DFT results

SrRh6As4 in P-6m2, compare: mixture / RPBE against the same mixture relaxed again / ΔE_RPBE vs. competing-phase mixture: 8 meV/atom
YNiC in P4_2/mmc, compare: mixture / RPBE against the same mixture relaxed again / ΔE_RPBE vs. competing-phase mixture: -34 meV/atom
MgBeSi2P4 in I-4, compare: mixture / RPBE against the same mixture relaxed again / ΔE_RPBE vs. competing-phase mixture: 52 meV/atom
YCoGa in Pnma, compare: mixture / RPBE against the same mixture / ΔE_RPBE vs. competing-phase mixture: -21 meV/atom